First-principles data

[transition-state theory on r²SCAN+rVV10] bare TiN(100), reaction Ru(chd)(CO)3 → Ru(chd)(CO)2* + CO* (Ru(chd)(CO)3 = tricarbonyl(1,3-cyclohexadiene)ruthenium) at a full inhibitor layer of acetylacetone (enol) (bound by Hacac → C5H7O2* + ½ H2; 3.4 per nm²), 1.78 nm² cell, gas at 10 Pa (remark: not checked against measurements; from a constrained structure, not a true saddle; with estimated vibrations): log10 of the reaction probability per collision (250 °C) = -32.4